BeSiB [No. 216]
functional: PBEsol
density of states within about 0.2 eV of the Fermi level: 0.361 states/eV per atom
mean Fermi velocity: 9.687 10⁵ m/s
Drude plasma energy (mean over directions): 10.05 eV
resistivity times mean free path, ρλ (mean over directions): 5.188 10⁻¹⁶ Ω m²

TiPd2Cu [No. 139], on the lattice of HfPd2Cu
functional: r²SCAN
density of states within about 0.2 eV of the Fermi level: 0.505 states/eV per atom
mean Fermi velocity: 3.985 10⁵ m/s
Drude plasma energy (mean over directions): 4.017 eV
Drude plasma energy (in the basal plane): 3.789 eV
resistivity times mean free path, ρλ (mean over directions): 14.03 10⁻¹⁶ Ω m²
resistivity times mean free path, ρλ (in the basal plane): 16.09 10⁻¹⁶ Ω m²

ZrTa3C4 [Pm-3m]
functional: r²SCAN
density of states within about 0.2 eV of the Fermi level: 0.277 states/eV per atom

Ca2AuCuP2 [P-6m2]
functional: PBEsol
density of states within about 0.2 eV of the Fermi level: 0.227 states/eV per atom

L12 TiNi3 [Pm-3m]
functional: PBEsol
remark: doubtful: the average over energy may be far from the value at the Fermi level itself, and can even change the other way
density of states within about 0.2 eV of the Fermi level: 0.493 states/eV per atom
mean Fermi velocity: 1.906 10⁵ m/s

CdPdAu6 [I4/mmm], at 6 GPa
functional: WC
density of states within about 0.2 eV of the Fermi level: 0.304 states/eV per atom

Nb2Mo3 [No. 12]
functional: rSCAN
density of states within about 0.2 eV of the Fermi level: 0.547 states/eV per atom

Ca4Pd [No. 221]
functional: r²SCAN
density of states within about 0.2 eV of the Fermi level: 0.686 states/eV per atom

L12 Ni3Sn [No. 221]
functional: SOGGA
density of states within about 0.2 eV of the Fermi level: 0.694 states/eV per atom
mean Fermi velocity: 1.511 10⁵ m/s
Drude plasma energy (mean over directions): 1.728 eV
resistivity times mean free path, ρλ (mean over directions): 26.44 10⁻¹⁶ Ω m²

Mo2SiP [No. 99]
functional: r2SCAN+D3(BJ)-ATM
density of states within about 0.2 eV of the Fermi level: 0.337 states/eV per atom
mean Fermi velocity: 5.331 10⁵ m/s
Drude plasma energy (mean over directions): 4.752 eV
Drude plasma energy (in the basal plane): 4.678 eV
Drude plasma energy (along c): 4.897 eV
resistivity times mean free path, ρλ (mean over directions): 13.19 10⁻¹⁶ Ω m²

SrNiAu2 [No. 160]
functional: HSE06
density of states within about 0.2 eV of the Fermi level: 0.343 states/eV per atom
mean Fermi velocity: 7.807 10⁵ m/s

Ba2HfTiRh2Sb4 [No. 21]
functional: PBEsol
density of states within about 0.2 eV of the Fermi level: 0.490 states/eV per atom
shear modulus (Hill average): 10.23 GPa
Young's modulus (Hill average): 29.11 GPa
Poisson's ratio (Hill average): 0.423
longitudinal speed of sound in a polycrystal: 3.144 km/s
transverse speed of sound in a polycrystal: 1.149 km/s

Ti2NbAl5 [No. 47]
functional: MS-PBEl
density of states within about 0.2 eV of the Fermi level: 0.400 states/eV per atom

HfZrGa [P63/mmc]
functional: WC
density of states within about 0.2 eV of the Fermi level: 0.949 states/eV per atom

Ni4Cu3 [R3]
functional: LDA
density of states within about 0.2 eV of the Fermi level: 1.182 states/eV per atom
spin polarisation near the Fermi level: -48.22 %
largest spin moment on one atom: 0.334 μB

HfZrMoRh [No. 99], at 9 GPa
functional: r2SCAN+SOC
density of states within about 0.2 eV of the Fermi level: 0.765 states/eV per atom
mean Fermi velocity: 3.468 10⁵ m/s

Zr2AgZn [No. 123]
functional: LDA (VWN)
density of states within about 0.2 eV of the Fermi level: 0.974 states/eV per atom
mean Fermi velocity: 3.382 10⁵ m/s

Al2At3 [No. 141]
functional: MVS
remark: doubtful: the k-mesh, or the interpolation on it, may be too coarse
density of states within about 0.2 eV of the Fermi level: 0.282 states/eV per atom

face-centered cubic Pd, +1.6% biaxial strain in the (110) plane
functional: LAK
density of states within about 0.2 eV of the Fermi level: 2.326 states/eV per atom
mean Fermi velocity: 2.584 10⁵ m/s
Drude plasma energy (mean over directions): 6.491 eV
resistivity times mean free path, ρλ (mean over directions): 5.244 10⁻¹⁶ Ω m²
energy relative to the unstrained cell: 4.125 meV/atom
mean in-plane stress, positive in tension: 2.573 GPa
experiment: unstrained Pd (Fm-3m): plasma energy 5.67 eV (from infrared Drude fit, optical)

LuNi4Al [F-43m]
functional: HSE06
density of states within about 0.2 eV of the Fermi level: 0.531 states/eV per atom

TiMoNiAl [No. 216]
functional: r²SCAN
density of states within about 0.2 eV of the Fermi level: 1.192 states/eV per atom
mean Fermi velocity: 2.272 10⁵ m/s

CrB4 [No. 71], +1.6% uniaxial strain along [100]
functional: LDA
density of states within about 0.2 eV of the Fermi level: 0.115 states/eV per atom
energy relative to the unstrained cell: 2.550 meV/atom
uniaxial stress, positive in tension: 7.195 GPa

CrPb2 [P6222]
functional: TASK
remark: not the ground state
density of states within about 0.2 eV of the Fermi level: 0.418 states/eV per atom
spin polarisation near the Fermi level: 16.84 %
largest spin moment on one atom: 4.369 μB

Ta2Ru3In [No. 123]
functional: TM
density of states within about 0.2 eV of the Fermi level: 0.661 states/eV per atom